Ga2AlN3 (Cmc2_1, orthorhombic)
functional: DD-RSH-CAM with spin-orbit coupling
calculated Eg^dir − Eg (DD-RSH-CAM): 0.00 eV

Bi4Sb2S9 (C2/c, monoclinic)
functional: DD-RSH-CAM with spin-orbit coupling
calculated Eg^dir − Eg (DD-RSH-CAM): 0.25 eV